First-principles data

When bcc Mo symmetric tilt Σ9 (114)/[1-10] GB with O solute (areal solute density 1/0.84 nm⁻²) is calculated with r²SCAN (remark: not checked against measurements), the free-surface segregation energy from an interstitial site in bulk Mo (negative if bound) (solute left where the cleavage finds it) is -3.73 eV.

We ran r²SCAN on O at the Mo(110)/Si-terminated 3C-SiC(111) coincidence interface (one solute atom per 0.84 nm², with SiC strained 2.3% and 0.2% to fit a 6:5 surface-cell match at 19.5° rotation) (remark: not checked against measurements; an idealized interface, with no sites tried inside the SiC; includes a transfer of charge that parted faces wouldn't have) and found that its free-surface segregation energy from an interstitial site in bulk Mo (negative if bound) (solute on the SiC fracture surface) is -3.64 eV.

We ran r²SCAN on N at the Mo(110)/TiN(111) coincidence interface with Ti-terminated TiN (one solute atom per 0.98 nm², with TiN strained 0.2% and -2.7% to fit a 14:13 surface-cell match at 0.8° rotation) (remark: not checked against measurements; an idealized interface, with no sites tried inside the TiN) and found that its free-surface segregation energy from an interstitial site in bulk Mo (negative if bound) (solute on the Mo fracture surface) is -2.53 eV.

When interfacial C at coincident Mo(110)/w-AlN(000-1) (N-terminated) (one solute atom per 0.84 nm², with AlN strained 1.4% and -0.6% to fit a 6:5 surface-cell match at 19.5° rotation) is calculated with r²SCAN (remark: not checked against measurements; an idealized interface, with no sites tried inside the AlN; includes a transfer of charge that parted faces wouldn't have), the free-surface segregation energy from an interstitial site in bulk Mo (negative if bound) (solute on the AlN fracture surface) is -2.77 eV.